First-principles data

A15 V$_{3}$Pt in #223 by SCAN → energy of formation -0.66 eV per atom
Br1 Cl2 Sc1 in #1 by r2SCAN meta-GGA (remark: doubtful: it includes the strain energy of another functional's geometry) → energy of mixing from ScBr3 and ScCl3 in the R-3 structure 2.278 meV/atom
chromium copper arsenide (CrCu$_{3}$As$_{2}$) in #115 by PET-OMat-S (machine-learned potential) → lowest optical phonon at the zone centre (negative if imaginary) 76.89 cm⁻¹
Co1 I1 Te1 in #59, under 3 GPa by rVV10 (remark: without LO-TO splitting) → top optical phonon 241 cm⁻¹
hafnium platinum aluminum antimonide (Hf$_{2}$Pt$_{2}$AlSb) in #122 by revPBE0 → computed smallest direct gap 2.007 eV
AlBN2 in Pmn21 by DFT-LDA → computed band gap 4.25 eV
lithium yttrium sulfide (LiYS$_{2}$) in #164 by DFT (PBEsol) → mean electron mass 0.56 electron masses
Al3InS6 in R3, on the lattice of Sc3InS6 by DD-PBE0 → computed smallest direct gap 1.881 eV
ScInAl2N4 in R-3m by r2SCAN meta-GGA → computed smallest direct gap 2.790 eV
ordered Al$_{0.5}$In$_{0.5}$Pt in #63 by SevenNet-0 (machine-learned potential) → energy of formation -0.72 eV per atom
Pb6SiO8 in F-43m by DFT (PBEsol) → bulk modulus 36 GPa
PtSi2 in Cmce by DFT (PBEsol) → volume 15.4 Å³ per atom
CsSr2F5 in I4/mmm by WC (remark: without LO-TO splitting) → top optical phonon 380 cm⁻¹
ordered CuGaSe$_{0.5}$Te$_{1.5}$ in #5, -3.6% (001) biaxial strain by HSE06 hybrid DFT → lowest optical phonon at the zone centre (negative if imaginary) 55.54 cm⁻¹
Cl4 Cs1 Ge1 Rb1 in #107 by PET-MAD-S 1.6 (machine-learned potential) → energy of formation -1.71 eV per atom
Sc3AlO in Pmmm, on the lattice of Sc3InO by HSE06 hybrid DFT → density of states within about 0.2 eV of the Fermi level 0.418 states/eV per atom
ZrTi4HfN6 in P3m1 by HSE12 → density of states within about 0.4 eV of the Fermi level 0.293 states/eV per atom
Ba2 O6 S1 Sr1 in #225 by PET-OMAD-S (machine-learned potential) → bulk modulus 120 GPa
ZrTi2PtO in I4/mcm by DFT (PBEsol) → volume 14.3 Å³ per atom
lanthanum ruthenium zinc silicide (La$_{2}$Ru$_{4}$ZnSi$_{3}$) in #115 by r2SCAN meta-GGA → density 7.781 g/cm³, mean distance to the nearest neighbour 2.590 Å, lattice constant a 4.281 Å, lattice constant c 9.686 Å, mean distance from the Si site to its first shell of neighbours 2.441 Å
HfCu3Se2S2 in Cmm2 by r²SCAN+SOC → density of states within about 0.4 eV of the Fermi level 0.693 states/eV per atom, energy of mixing from HfCu3S4 and HfCu3Se4 in the P-43m structure -4.439 meV/atom
V-Zn compound VZn$_{2}$ in #191, same cell size and shape as VCu$_{2}$ by HSE06 hybrid DFT → computed band gap 0.00 eV
Ti$_{2}$ZnN MAX phase by r2SCAN meta-GGA → lattice constant a 3.004 Å, lattice constant c 13.31 Å, density 5.589 g/cm³, mean distance to the nearest neighbour 2.251 Å, shortest distance from N to its first shell of neighbours 2.067 Å, longest distance from N to its first shell of neighbours 2.067 Å
ordered In$_{0.6}$Ga$_{0.4}$P$_{0.8}$Sb$_{0.2}$ in #8, [100]–[010] shear strain: +1.5% by MACE-MPA-0 (machine-learned potential) → lowest optical phonon at the zone centre (negative if imaginary) 59.03 cm⁻¹
Ti-Rh-Pt compound Ti$_{3}$Rh$_{2}$Pt in #123 by DFT-LDA → density of states within about 0.2 eV of the Fermi level 1.166 states/eV per atom
chalcopyrite InGaP2 in I-42d by PET-OMAD-S (machine-learned potential) → energy of formation -0.29 eV per atom
ordered Mg$_{0.75}$Hg$_{0.25}$S in #215 by PBEsol+D3(BJ) (remark: doubtful) → hole mass (harmonic mean over directions) 0.527 m_e
Ti-Co-Pt compound TiCo$_{2}$Pt in #123, -0.75% (001) biaxial strain by r²SCAN+rVV10 (remark: doubtful) → volume 12.7 Å³ per atom
Pt-Ag-Ga compound Pt$_{2}$AgGa$_{2}$ in #164 by HISS → density of states within about 0.2 eV of the Fermi level 0.267 states/eV per atom
barium lanthanum bismuth oxide (Ba$_{2}$LaBiO$_{6}$) in #225 by DFT (PBEsol) → volume 17.0 Å³ per atom
bismuth indium sulfide (BiInS$_{3}$) in #11 by PET-OMAD-S (machine-learned potential) → mean lattice thermal conductivity at 300 K 1.508 W/(m K), mean lattice thermal conductivity at 300 K with a single isotope of each element 1.509 W/(m K)
Au1 Cu1 Ga1 In1 Se3 Te1 in #1 by DFT (PBEsol) → transverse speed of sound in a polycrystal 1.750 km/s, elastic Debye temperature 199.4 K